DFT results

Formula; Space group; System; Theory; Result
alpha-GaN; -; In–Mn defect pair (In_Ga–Mn_Ga), q = -1, S = 5/2, approximate Cs symmetry; DD-PBE0 on HSE06 geometries; "net spin on all the Ga atoms 0.12 electrons; net spin on all the In atoms 0.01 electrons; net spin on all the Mn atoms 4.51 electrons; net spin on all the N atoms 0.36 electrons"
β-Ga2O3; -; Tc on the Ga site, q = +3, S = 1/2, 4-fold coordinated Ga site with a mean O–Ga distance of 1.84 Å, approximate Cs symmetry; PBEsol on HSE06 geometries; "net spin on all the Ga atoms 0.04 electrons; net spin on all the O atoms 0.34 electrons; net spin on all the Tc atoms 0.62 electrons"
indium gallium zinc oxide InGaZnO4; P2/m; N–vacancy defect pair (N_O–V_In), Ga and Zn ordered in rows, charge +1, spin 1/2, on the In site with 6 O at a mean 2.19 Å and the O site with 1 Ga and 3 In at a mean 2.15 Å, about C1 symmetry; PBEsol on HSE06 geometries; "net spin on all the Ga atoms 0.01 electrons; net spin on all the In atoms 0.03 electrons; net spin on all the N atoms 0.65 electrons; net spin on all the O atoms 0.31 electrons; net spin on all the Zn atoms 0.01 electrons"